DFT results

compound & space group & system & method & remark & result \\
\hline
Pb$_3$Sn$_2$S$_2$Se$_3$ & R3m & (11-20) surface plane, film 4.2 angstroms in thickness & hybrid DFT (HSE06) & - & calculated smallest direct gap 1.945 eV \\
Fe3SnGe & - & (10-11) film, about 8 Å thick (on the ordered crystal's own axes), with Ru for the outermost Fe & hybrid DFT (HSE06) & - & calculated band gap 0.00 eV \\
HfFe$_6$Ge$_4$Si$_2$ & P6/mmm & Zn$_{\mathrm{Fe}}$ defect, sublattice concentration 1/18 & DFT-PBEsol & doubtful & density of states within about 0.4 eV of the Fermi level 0.805 states/eV per atom; spin polarisation near the Fermi level -7.97 %; net spin moment of the cell 2.97 μB; largest spin moment on one atom 1.716 μB \\
TiMo2 & P-3m1 & - & hybrid DFT (HSE06) & - & calculated band gap 0.00 eV \\
Ca$_2$Zn$_7$Al & P-4m2 & Ta$_{\mathrm{Ca}}$ defect, sublattice concentration 1/8 & r2SCAN+SOC & doubtful: it includes the strain energy of another functional's geometry & substitution energy 2.59 eV \\
Mg$_3$In & P6$_3$/mmc & - & DFT (r2SCAN) & - & lattice constant a 6.319 Å; lattice constant c 5.133 Å \\
Ir$_3$Ni & Pmmm & (110) surface plane, film 8.7 angstroms in thickness & HSEsol & - & calculated band gap 0.00 eV \\
CdRhF$_6$ & R-3 & O$_{\mathrm{i}}$ (q = 0) defect, 32-atom supercell, elemental reference states & r2SCAN+D3(BJ) & - & formation energy 1.78 eV \\
Nb$_2$AgF$_{12}$ & - & O$_{\mathrm{F}}$ defect (site 3 of 6) in a sheet, sublattice concentration 1/24 & DFT (r2SCAN) & doubtful & work function 8.48 eV \\
Ba2HgAsSb & P-1 & - & DFT-PBEsol & - & calculated gap between filled and empty levels 0.136 eV \\
Zr$_8$In$_2$C$_3$N$_3$ & P-3m1 & Zr$_{\mathrm{In}}$ (q = 0) defect, 48 atoms/cell & hybrid DFT (HSE06) & - & density of states within about 0.4 eV of the Fermi level 0.273 states/eV per atom \\
BeZn$_4$S$_3$Te$_2$ & R3m & - & DFT-PBEsol & - & elastic Debye temperature 296.7 K \\
SrMg$_2$Zn$_2$In$_2$ & R-3m & (11-20) surface plane, film 6.9 angstroms in thickness & DFT-PBEsol & doubtful & density of states within about 0.2 eV of the Fermi level 0.419 states/eV per atom \\
Ag5In & R3m & Sn substituting for In, 1 in 4 & DFT-PBEsol & - & substitution energy 0.19 eV \\
D019 WIr$_3$ & P6$_3$/mmc & - & DFT-PBEsol & - & density of states within about 0.4 eV of the Fermi level 0.550 states/eV per atom \\
MnIrPt$_2$ & P4/mmm & - & DFT (r2SCAN) & - & density of states within about 0.4 eV of the Fermi level 0.769 states/eV per atom; largest spin moment on one atom 3.979 μB \\
SrRu$_2$GeAs & I4mm & - & PET-OMAD-S (machine-learned potential) & - & volume 18.7 Å³ per atom \\
InBi & P-6m2 & (11-20) surface plane, film 12.0 angstroms in thickness & DFT (r2SCAN) & - & mean distance to the nearest neighbour 3.192 Å; distance between the film's outermost nuclei 10.06 Å; shortest distance between two atoms 3.081 Å \\
NiTi & Pnma & (100) surface plane, film 10.2 angstroms in thickness & DFT (r2SCAN) & - & mean distance to the nearest neighbour 2.467 Å; distance between the film's outermost nuclei 9.360 Å; shortest distance between two atoms 2.435 Å \\
CsCl-type TiCo & - & Lu$_{\mathrm{Ti}}$ defect, sublattice concentration 1/16 & DFT (r2SCAN) & doubtful: two programs disagree under PBEsol & net spin moment of the cell 13.45 μB \\
KLi$_2$AcBi$_2$ & P-3m1 & - & PET-OMat-S (machine-learned potential) & - & bulk modulus 20 GPa \\
Nb$_5$MoC$_3$N$_3$ & P3m1 & V$_{\mathrm{Nb}}$ (q = 0) defect (site 1 of 5), 48-atom supercell, elemental reference states & DFT (r2SCAN) & - & formation energy 3.14 eV \\
Fe$_3$Co$_2$NiGe$_3$ & Amm2 & - & HSE12 & - & magnetic moment 1.26 μB per atom \\
YCuAl$_2$ & C2/m & V$_{\mathrm{Al}}$ (q = 0) defect, 36-atom supercell, elemental reference states & hybrid DFT (HSE06) & doubtful: it includes the strain energy of another functional's geometry & formation energy 2.07 eV \\